First-principles data

At the LDA level, orthorhombic antipolar Hf₀.₅Zr₀.₅O₂ (space group No. 61, Pbca) containing beryllium on 9.38% of its cation sites and charge-balancing oxygen vacancies on 4.69% of its O sites (stress-free, one quasi-random Zr15Hf14Be3O61 cell) (remark: not checked against measurements) shows a ΔE relative to the polar Pca2_1 phase of -17.4 meV per formula unit. According to RPBE, Sn6 cluster on Ru(0001) (unreacted with the surface) (remark: the same calculation in r2SCAN+rVV10 missed its lab check) has an energy of the heaped or upright form less the flat-lying form of 1.27 eV. At the r²SCAN+rVV10 level, the etch step (*Ge)(*GeH)(*Si)SiH + H2O(g) → (*GeH)(*Si)SiH(OH) + *GeH (H2O breaking the Si-Ge back bond) on Si0.5Ge0.5(100)-(2×1), with one H on each dimer atom (at the Si that starts bonded to H at 1.49, Si at 2.36, Ge at 2.40 and Ge at 2.45 Å, whose 2.40 Å bond breaks, 1.22 nm² cell) (remark: not checked against measurements; one random arrangement of the alloy) shows an initial-state adsorption energy E_ad (negative for binding) of -0.26 eV, a product energy relative to the separated reactants of 0.06 eV and an E(product) − E(separated reactants) at the best site found of 0.00 eV. At the rev-vdW-DF2//r²SCAN+rVV10 level, the reaction MoO2Br2 → MoO2Br* + Br* at a full inhibitor layer of bis(dimethylamino)dimethylsilane (bound by SiMe2(NMe2)2 → SiC6H17N2* + ½ H2; 2.0 per nm²) on clean Mo(110) (1.54 nm² cell) (remark: not checked against measurements; the inhibitors move aside, over an unknown barrier) shows a reaction energy with the products still adsorbed, referenced to the separated reactants of -4.32 eV.